DFT results

rev-vdW-DF2 predicts that Al/Ir-terminated IrAl(110) with adsorbed Ir(C$_2$H$_4$) has a net Bader charge of the adsorbate of -0.45 e, an adsorbate-induced work function change, one adsorbate per 1.02 nm² of -0.57 eV and a highest harmonic vibrational frequency of the adsorbate of 3088 cm⁻¹.

rev-vdW-DF2 predicts that (CH$_3$)$_3$CNH adsorbed on the Si-terminated TaSi$_2$(10-12) surface has a net Bader charge of the adsorbate of -0.72 e, an adsorbate-induced work function change, one adsorbate per 1.53 nm² of -0.62 eV and a highest harmonic vibrational frequency of the adsorbate of 3225 cm⁻¹.

r2SCAN+rVV10 predicts that NF3 adsorbed on α-quartz SiO2(0001) with 9.7 geminal silanols per nm² (coverage 0.70 per nm², intact) has a net Bader charge of the adsorbate of -0.01 e and a vacuum level shift upon adsorption of 0.02 eV.

rev-vdW-DF2 predicts that Ni(111) with adsorbed CH$_2$CHCHC has a net Bader charge of the adsorbate of -0.59 e, an adsorbate-induced work function change, one adsorbate per 0.85 nm² of -0.75 eV and a highest harmonic vibrational frequency of the adsorbate of 3045 cm⁻¹.

rev-vdW-DF2 predicts that the cyclo-C(CH$_2$)CHCHCHCHCH adsorption structure on Mo(110) has a net Bader charge of the adsorbate of -1.25 e, an adsorbate-induced work function change, one adsorbate per 1.12 nm² of -0.75 eV and a highest harmonic vibrational frequency of the adsorbate of 3079 cm⁻¹.

r2SCAN+rVV10 gives EtI adsorbed on hydroxylated α-Al2O3(0001), with 15.3 bridging OH per nm² (molecular adsorbate, areal density 0.73 nm⁻²) a net Bader charge of the adsorbate of 0.02 e and a vacuum level shift upon adsorption of 0.09 eV.

rev-vdW-DF2 gives Cu(111) with adsorbed CHC a net Bader charge of the adsorbate of -0.63 e, an adsorbate-induced work function change, one adsorbate per 0.9 nm² of -0.28 eV and a highest harmonic vibrational frequency of the adsorbate of 3140 cm⁻¹.

r2SCAN+rVV10 predicts that Cl$_2$ adsorbed on F-terminated Si(100)-(2×1) with one F per dimer atom (molecular adsorbate, areal density 0.85 nm⁻²) (remark: at best metastable, as a reacted form is lower in r2SCAN+rVV10) has a net Bader charge of the adsorbate of 0.02 e and a vacuum level shift upon adsorption of -0.13 eV.

r2SCAN+rVV10 predicts that H$_2$S-adsorbed slab of hydroxylated tetragonal SrTiO$_3$(001), SrO-ended, with 3.3/nm² OH bridging pairs of Sr and 3.3/nm² lattice OH (molecular adsorbate, areal density 0.83 nm⁻²) (remark: the real surface's reconstruction is left out; the surface is metastable, as it has a lower form; at best metastable, as a reacted form is lower in r2SCAN+rVV10) has a net Bader charge of the adsorbate of -0.09 e and a vacuum level shift upon adsorption of 0.13 eV.

r2SCAN+rVV10 gives CH$_3$F on clean Co(0001) (molecular adsorbate, areal density 1.19 nm⁻²) a net Bader charge of the adsorbate of -0.04 e, a Δφ upon adsorption of -0.76 eV and a size of the Hirshfeld-partitioned spin moment on the adsorbed species of 0.03 μB.

rev-vdW-DF2 predicts that SiH$_2$ adsorbed on the Si-terminated NbSi$_2$(10-12) surface has a net Bader charge of the adsorbate of -0.29 e, an adsorbate-induced work function change, one adsorbate per 1.53 nm² of -0.17 eV and a highest harmonic vibrational frequency of the adsorbate of 2112 cm⁻¹.

r2SCAN+rVV10 gives H$_2$S on an initially clean (110) surface of InP (molecular adsorbate, areal density 0.68 nm⁻²) a net Bader charge of the adsorbate of 0.03 e and a vacuum level shift upon adsorption of -0.13 eV.

rev-vdW-DF2 gives Si2H6 adsorbed on Si-terminated CoSi2(111) precovered with 6.3 CH2CHCH2 per nm² (1.12 nm² cell) (remark: the surface itself rearranges; the search may have missed a lower arrangement of the layer) a net Bader charge of the adsorbate of 0.01 e, a work function shift upon adsorption of 0.03 eV and a highest harmonic vibrational frequency of the adsorbate of 2192 cm⁻¹.

r2SCAN+rVV10 gives C$_2$H$_6$ on clean monoclinic ZrO$_2$(-111) (molecular adsorbate, areal density 0.75 nm⁻²) a net Bader charge of the adsorbate of 0.01 e and a vacuum level shift upon adsorption of -0.24 eV.

rev-vdW-DF2 predicts that SiH2OCH(CH2N(CH3)2)(CH3) adsorbed on Ni/Si-terminated NiSi(010) (axes b < a < c) has a net Bader charge of the adsorbate of -0.41 e, an adsorbate-induced work function change, one adsorbate per 1.16 nm² of -1.58 eV and a highest harmonic vibrational frequency of the adsorbate of 3026 cm⁻¹.

r2SCAN+rVV10 gives adsorbed H$_2$ on 4H-SiC(0001):OH with every surface Si site bearing one OH (molecular adsorbate, areal density 1.02 nm⁻²) (remark: an idealized termination) a net Bader charge of the adsorbate of 0.00 e and a vacuum level shift upon adsorption of 0.01 eV.

rev-vdW-DF2 predicts that SiBrI adsorbed on Si-terminated HfSi(210) (axes b < c < a) has a net Bader charge of the adsorbate of -0.68 e, an adsorbate-induced work function change, one adsorbate per 1.07 nm² of 0.10 eV and a highest harmonic vibrational frequency of the adsorbate of 303 cm⁻¹.

r2SCAN+rVV10 predicts that PCl$_3$ on NH-terminated TiN(111), with 1 ML NH in the next-layer N sites (molecular adsorbate, areal density 1.08 nm⁻²) (remark: an idealized termination) has a net Bader charge of the adsorbate of -0.06 e and a Δφ upon adsorption of 0.07 eV.

r2SCAN+rVV10 predicts that HfCl$_4$ on clean monoclinic HfO$_2$(-111) (molecular adsorbate, areal density 0.76 nm⁻²) (remark: partly dissociated, with a bond stretched by over 18%) has a net Bader charge of the adsorbate of -0.20 e and a vacuum level shift upon adsorption of 0.83 eV.

rev-vdW-DF2 predicts that SiCl$_2$CH$_2$CHCH$_2$ adsorbed on Si-terminated IrSi(011) (axes b < a < c) (remark: some starts fell apart, so it may be short-lived) has a net Bader charge of the adsorbate of -0.90 e, an adsorbate-induced work function change, one adsorbate per 1.57 nm² of -0.24 eV and a highest harmonic vibrational frequency of the adsorbate of 2978 cm⁻¹.

rev-vdW-DF2 gives NH2 adsorbed on Pt(111) a net Bader charge of the adsorbate of -0.12 e, an adsorbate-induced work function change, one adsorbate per 1.29 nm² of -0.51 eV and a highest harmonic vibrational frequency of the adsorbate of 3434 cm⁻¹.

rev-vdW-DF2 predicts that CO adsorbed on Ru(0001) with an Cl precoverage of 5.9 nm⁻² (surface cell area 1.02 nm²) has a net Bader charge of the adsorbate of -0.20 e, a work function shift upon adsorption of 0.24 eV and a highest harmonic vibrational frequency of the adsorbate of 1961 cm⁻¹.

rev-vdW-DF2 gives Rh(111) with adsorbed CH$_3$NHCH a net Bader charge of the adsorbate of -0.08 e, an adsorbate-induced work function change, one adsorbate per 1.01 nm² of -0.95 eV and a highest harmonic vibrational frequency of the adsorbate of 3303 cm⁻¹.

rev-vdW-DF2 predicts that Ti(CH2)(CH3)Cp2 adsorbed on Al-terminated Al3Ti(110) has a net Bader charge of the adsorbate of -1.07 e, an adsorbate-induced work function change, one adsorbate per 1.87 nm² of -0.64 eV and a highest harmonic vibrational frequency of the adsorbate of 3164 cm⁻¹.

r2SCAN+rVV10 predicts that EtCOOH adsorbed on amorphous Si3N4 with 4.3 NH2 and 4.3 NH per nm² (molecular adsorbate, areal density 0.86 nm⁻²) (remark: one small patch, and a learned potential made the glass; the surface is metastable, as it has a lower form) has a net Bader charge of the adsorbate of -0.11 e and a vacuum level shift upon adsorption of 0.41 eV.

rev-vdW-DF2 predicts that Hf(N(CH3)2)2(NH2) adsorbed on Hf/N-terminated HfN(100) (remark: the program warned about an electronic state) has a net Bader charge of the adsorbate of -0.48 e, an adsorbate-induced work function change, one adsorbate per 1.03 nm² of -0.29 eV and a highest harmonic vibrational frequency of the adsorbate of 3405 cm⁻¹.

r2SCAN+rVV10 gives OH adsorbed on hydroxylated wurtzite ZnO(0001), with 5.6 bridging OH per nm² (molecular adsorbate, areal density 0.92 nm⁻²) (remark: the program warned about an electronic state; a self-trapped state could be lower; the gap nearly closes, so it's sensitive to the cell and method; the slab has an unscreened polarization field; a bond of the surface opens) a net Bader charge of the adsorbate of -0.70 e, a vacuum level shift upon adsorption of 0.12 eV and a size of the Hirshfeld-partitioned spin moment on the adsorbed species of 0.00 μB.

rev-vdW-DF2 gives Al(CH$_3$) adsorbed on the Al-terminated RuAl(100) surface a net Bader charge of the adsorbate of -0.54 e, an adsorbate-induced work function change, one adsorbate per 1.07 nm² of 0.34 eV and a highest harmonic vibrational frequency of the adsorbate of 3003 cm⁻¹.

r2SCAN+rVV10 gives SnCl$_4$ adsorbate on a clean TiO$_2$(101) substrate (anatase phase) (molecular adsorbate, areal density 0.86 nm⁻²) a net Bader charge of the adsorbate of -0.04 e and a vacuum level shift upon adsorption of 0.53 eV.

r2SCAN+rVV10 predicts that SiCl4 adsorbed on a free monolayer of MoS2, with one top S in 16 missing (coverage 0.72 per nm², intact) has a net Bader charge of the adsorbate of -0.01 e and a vacuum level shift upon adsorption of -0.06 eV.

rev-vdW-DF2 predicts that CH$_3$N(CH$_2$)CH$_2$CH(CH$_3$)O adsorbate on Ni-terminated δ-Ni$_2$Si(100) (lattice axes b < a < c) has a net Bader charge of the adsorbate of -0.70 e, an adsorbate-induced work function change, one adsorbate per 1.05 nm² of -1.31 eV and a highest harmonic vibrational frequency of the adsorbate of 3108 cm⁻¹.

rev-vdW-DF2 predicts that CH$_2$C(CH)C(CH$_2$)CH$_2$ on the Ru/Si-terminated CsCl-type RuSi(110) surface has a net Bader charge of the adsorbate of -1.59 e, an adsorbate-induced work function change, one adsorbate per 0.97 nm² of -0.91 eV and a highest harmonic vibrational frequency of the adsorbate of 3097 cm⁻¹.